Calculated properties

r2SCAN meta-GGA gives B$_{4}$Rh$_{6}$Sr in P6/mmm, No. 191 a strontium 4d density of states at the Fermi energy per eV per strontium atom of 0.065, a rhodium 4d density of states at the Fermi energy per eV per rhodium atom of 0.36 and a boron 2p density of states at the Fermi energy per eV per boron atom of 0.16.

r2SCAN meta-GGA predicts that Al$_{2}$Au$_{4}$Ca$_{3}$ in C2/m, No. 12 has a calcium 3d density of states at the Fermi energy per eV per calcium atom of 0.42, a gold 5d density of states at the Fermi energy per eV per gold atom of 0.076 and an aluminum 3p density of states at the Fermi energy per eV per aluminum atom of 0.81.

r2SCAN meta-GGA gives La$_{3}$RhSi$_{2}$ in Pnma, No. 62 a lanthanum 5d density of states at the Fermi energy per eV per lanthanum atom of 0.24, a lanthanum 4f density of states at the Fermi energy per eV per lanthanum atom of 0.031, a rhodium 4d density of states at the Fermi energy per eV per rhodium atom of 0.13 and a silicon 3p density of states at the Fermi energy per eV per silicon atom of 0.13.

r2SCAN+rVV10 gives La$_{4}$Te$_{3}$ in I$\bar{4}$3d, No. 220 a lanthanum 5d density of states at the Fermi energy per eV per lanthanum atom of 0.45, a lanthanum 4f density of states at the Fermi energy per eV per lanthanum atom of 0.061, a tellurium 5s density of states at the Fermi energy per eV per tellurium atom of 0.004 and a tellurium 5p density of states at the Fermi energy per eV per tellurium atom of 0.036.

r2SCAN meta-GGA gives IrSi$_{3}$Sr$_{2}$ in Fmmm, No. 69 a strontium 4d density of states at the Fermi energy per eV per strontium atom of 0.22, an iridium 5d density of states at the Fermi energy per eV per iridium atom of 0.56 and a silicon 3p density of states at the Fermi energy per eV per silicon atom of 0.34.

r2SCAN meta-GGA gives Ti in Ibam, No. 72 a titanium 3d density of states at the Fermi energy per eV per titanium atom of 0.90.

r2SCAN meta-GGA gives Ni5Rh4 in I4/mmm a nickel 3d density of states at the Fermi energy per eV per nickel atom of 0.78 and a rhodium 4d density of states at the Fermi energy per eV per rhodium atom of 0.91.

r2SCAN meta-GGA predicts that La$_{2}$Rh$_{3}$Y$_{2}$ in I2$_{1}$3, No. 199 has a lanthanum 5d density of states at the Fermi energy per eV per lanthanum atom of 0.53, a lanthanum 4f density of states at the Fermi energy per eV per lanthanum atom of 0.080, an yttrium 4d density of states at the Fermi energy per eV per yttrium atom of 0.60 and a rhodium 4d density of states at the Fermi energy per eV per rhodium atom of 0.19.

r2SCAN meta-GGA gives CoRhP in Pnma a cobalt 3d density of states at the Fermi energy per eV per cobalt atom of 0.85, a rhodium 4d density of states at the Fermi energy per eV per rhodium atom of 0.57 and a phosphorus 3p density of states at the Fermi energy per eV per phosphorus atom of 0.12.

r2SCAN meta-GGA gives La$_{3}$MnPd$_{12}$ in P4/mmm, No. 123 a lanthanum 5d density of states at the Fermi energy per eV per lanthanum atom of 0.35, a lanthanum 4f density of states at the Fermi energy per eV per lanthanum atom of 0.026, a manganese 3d density of states at the Fermi energy per eV per manganese atom of 0.19 and a palladium 4d density of states at the Fermi energy per eV per palladium atom of 0.31.

r2SCAN meta-GGA predicts that Fe$_{4}$Ni$_{7}$Rh in P$\bar{1}$, No. 2 has an iron 3d density of states at the Fermi energy per eV per iron atom of 0.59, a nickel 3d density of states at the Fermi energy per eV per nickel atom of 0.56 and a rhodium 4d density of states at the Fermi energy per eV per rhodium atom of 0.46.

r2SCAN meta-GGA gives As$_{2}$Sc$_{6}$Se$_{3}$Si in C2/m, No. 12 a scandium 3d density of states at the Fermi energy per eV per scandium atom of 0.55, a silicon 3p density of states at the Fermi energy per eV per silicon atom of 0.084, an arsenic 4s density of states at the Fermi energy per eV per arsenic atom of 0.003, an arsenic 4p density of states at the Fermi energy per eV per arsenic atom of 0.059 and a selenium 4p density of states at the Fermi energy per eV per selenium atom of 0.058.

r2SCAN meta-GGA gives AgAu$_{2}$Ca$_{8}$ in Cm, No. 8 a calcium 3d density of states at the Fermi energy per eV per calcium atom of 0.63, a silver 4d density of states at the Fermi energy per eV per silver atom of 0.024 and a gold 5d density of states at the Fermi energy per eV per gold atom of 0.039.

r2SCAN+rVV10 gives Br$_{2}$Se in Fd$\bar{3}$m, No. 227 a selenium 4p density of states at the Fermi energy per eV per selenium atom of 0.25 and a bromine 4p density of states at the Fermi energy per eV per bromine atom of 0.067.

r2SCAN meta-GGA predicts that Ga$_{2}$Mn$_{5}$Si in I4/mmm, No. 139 has a manganese 3d density of states at the Fermi energy per eV per manganese atom of 0.54, a gallium 4s density of states at the Fermi energy per eV per gallium atom of 0.018, a gallium 4p density of states at the Fermi energy per eV per gallium atom of 0.13 and a silicon 3p density of states at the Fermi energy per eV per silicon atom of 0.19.

r2SCAN meta-GGA predicts that BIr$_{4}$Mg$_{2}$Sc$_{2}$ in I4/mmm, No. 139 has a scandium 3d density of states at the Fermi energy per eV per scandium atom of 0.16, an iridium 5d density of states at the Fermi energy per eV per iridium atom of 0.17 and a boron 2p density of states at the Fermi energy per eV per boron atom of 0.28.

r2SCAN meta-GGA gives CaCu$_{3}$O$_{12}$Ru$_{4}$ in Im$\bar{3}$, No. 204 a calcium 3d density of states at the Fermi energy per eV per calcium atom of 0.042, a copper 3d density of states at the Fermi energy per eV per copper atom of 0.072, a ruthenium 4d density of states at the Fermi energy per eV per ruthenium atom of 1.00 and an oxygen 2p density of states at the Fermi energy per eV per oxygen atom of 0.14.

r2SCAN meta-GGA predicts that Cu15Ge4 in I-43d has a copper 3d density of states at the Fermi energy per eV per copper atom of 0.072, a germanium 4s density of states at the Fermi energy per eV per germanium atom of 0.039 and a germanium 4p density of states at the Fermi energy per eV per germanium atom of 0.31.

r2SCAN meta-GGA predicts that Ge$_{2}$IrLaY in C2/m, No. 12 has a lanthanum 5d density of states at the Fermi energy per eV per lanthanum atom of 0.61, a lanthanum 4f density of states at the Fermi energy per eV per lanthanum atom of 0.081, an yttrium 4d density of states at the Fermi energy per eV per yttrium atom of 0.45, an iridium 5d density of states at the Fermi energy per eV per iridium atom of 0.50, a germanium 4s density of states at the Fermi energy per eV per germanium atom of 0.015 and a germanium 4p density of states at the Fermi energy per eV per germanium atom of 0.34.

r2SCAN+rVV10 predicts that La$_{2}$Te$_{5}$ in Cmcm, No. 63 has a lanthanum 5d density of states at the Fermi energy per eV per lanthanum atom of 0.038, a lanthanum 4f density of states at the Fermi energy per eV per lanthanum atom of 0.029, a tellurium 5s density of states at the Fermi energy per eV per tellurium atom of 0.012 and a tellurium 5p density of states at the Fermi energy per eV per tellurium atom of 0.20.

r2SCAN meta-GGA gives B$_{2}$FeNb$_{2}$ in Immm, No. 71 a niobium 4d density of states at the Fermi energy per eV per niobium atom of 0.42, an iron 3d density of states at the Fermi energy per eV per iron atom of 0.54 and a boron 2p density of states at the Fermi energy per eV per boron atom of 0.11.

r2SCAN meta-GGA gives lutetium thallium nitride (Lu₃TlN) in #221 a lutetium 5d density of states at the Fermi energy per eV per lutetium atom of 0.56, a lutetium 4f density of states at the Fermi energy per eV per lutetium atom of 0.002, a thallium 6s density of states at the Fermi energy per eV per thallium atom of 0.001, a thallium 6p density of states at the Fermi energy per eV per thallium atom of 0.009 and a nitrogen 2p density of states at the Fermi energy per eV per nitrogen atom of 0.033.

r2SCAN meta-GGA predicts that Cu$_{4}$HfSc$_{2}$Si$_{4}$ in Immm, No. 71 has a scandium 3d density of states at the Fermi energy per eV per scandium atom of 0.44, a hafnium 5d density of states at the Fermi energy per eV per hafnium atom of 0.68, a copper 3d density of states at the Fermi energy per eV per copper atom of 0.076 and a silicon 3p density of states at the Fermi energy per eV per silicon atom of 0.15.

r2SCAN meta-GGA predicts that BaMo6S8 in R-3 has a barium 5d density of states at the Fermi energy per eV per barium atom of 0.046, a molybdenum 4d density of states at the Fermi energy per eV per molybdenum atom of 0.37 and a sulfur 3p density of states at the Fermi energy per eV per sulfur atom of 0.12.